HSE06 run on Al5Bi2AsSb2 in R3m finished: volume = 29.0 Å³ per atom
HSE06 run on TaNbPt2Pd8 in C2/m, +3% uniaxial strain along [100] finished: volume = 15.3 Å³ per atom